r2SCAN gives orthorhombic CeAuAl (space group #62) a magnetization M of 0.40 Bohr magnetons per atom. r2SCAN predicts that cubic FeRh12B6 (space group #204) has a magnetization M of 0.40 Bohr magnetons per atom. r2SCAN gives tetragonal Y2Ni3RhGe4 (space group #115) a magnetization M of 0.00 Bohr magnetons per atom. r2SCAN predicts that Ru2Sb2O7 (space group Fd-3m) has a magnetization M of 0.00 Bohr magnetons per atom. r2SCAN predicts that monoclinic Gd3Ni19B10 (space group #12) has a magnetization M of 0.67 Bohr magnetons per atom. r2SCAN+U predicts that monoclinic ZnW2O6 (space group #9) has a magnetization M of 0.11 Bohr magnetons per atom. r2SCAN gives orthorhombic La4Au3Ge (space group #25) a magnetization M of 0.04 Bohr magnetons per atom. r2SCAN+rVV10 predicts that orthorhombic Sr2MnZrSe5 (space group #36) has a magnetization M of 0.00 Bohr magnetons per atom. r2SCAN gives tetragonal YVMnSi2 (space group #119) a magnetization M of 0.16 Bohr magnetons per atom. r2SCAN+rVV10 gives rhombohedral SrPaCl6 (space group #148) a magnetization M of 0.12 Bohr magnetons per atom. r2SCAN+U+rVV10 gives monoclinic CrGe2F6 (space group #15) a magnetization M of 0.00 Bohr magnetons per atom. r2SCAN+U+rVV10 predicts that tetragonal NaMnInCl6 (space group #102) has a magnetization M of 0.00 Bohr magnetons per atom. r2SCAN predicts that monoclinic Cu2Ge(PO4)2(OH)2·4H2O (space group #14) has a magnetization M of 0.00 Bohr magnetons per atom. r2SCAN gives orthorhombic Cr2FeIrN (space group #25) a magnetization M of 0.00 Bohr magnetons per atom. r2SCAN+U gives CaMnF4 (space group P4/nbm) a magnetization M of 0.00 Bohr magnetons per atom. r2SCAN+U gives Na2MnP5O15 (space group P21/m) a magnetization M of 0.00 Bohr magnetons per atom. r2SCAN+rVV10 predicts that monoclinic LaPuNI2Br (space group #12) has a magnetization M of 0.00 Bohr magnetons per atom. r2SCAN predicts that HfTiPd2 (space group P21/m) has a magnetization M of 0.00 Bohr magnetons per atom. r2SCAN predicts that MnAl4 (space group Cm) has a magnetization M of 0.00 Bohr magnetons per atom. r2SCAN predicts that La4PdAg (space group P4/mcc) has a magnetization M of 0.00 Bohr magnetons per atom. r2SCAN gives monoclinic Li2BiPuS4 (space group #10) a magnetization M of 0.00 Bohr magnetons per atom. r2SCAN gives hexagonal Ta2Fe3Ga (space group #194) a magnetization M of 0.00 Bohr magnetons per atom. r2SCAN gives CeYBiO2 (space group I4mm) a magnetization M of 0.15 Bohr magnetons per atom. r2SCAN+U gives rhombohedral BaSr7MnFe7O24 (space group #160) a magnetization M of 0.78 Bohr magnetons per atom. r2SCAN+U predicts that layered Na2Fe(PO4)F has a magnetization M of 0.44 Bohr magnetons per atom. r2SCAN predicts that monoclinic manganese thiogallate has a magnetization M of 0.00 Bohr magnetons per atom. r2SCAN+U predicts that orthorhombic NaZnFe2(PO4)3 (space group #19) has a magnetization M of 0.00 Bohr magnetons per atom. r2SCAN+U gives rhombohedral K3Na3PuI8 (space group #166) a magnetization M of 0.40 Bohr magnetons per atom. r2SCAN gives CaBiPuO6 (space group P-31c) a magnetization M of 0.11 Bohr magnetons per atom. r2SCAN+rVV10 gives monoclinic CsCeSnSe4 (space group #11) a magnetization M of 0.00 Bohr magnetons per atom. r2SCAN+U predicts that cubic K2AgFeF6 (space group #225) has a magnetization M of 0.00 Bohr magnetons per atom. r2SCAN gives TaFe4Ag (space group F-43m) a magnetization M of 1.43 Bohr magnetons per atom.